According to r2SCAN+U, Ra3CoO4 in C2/c has a V/N of 20.3 Å^3/atom.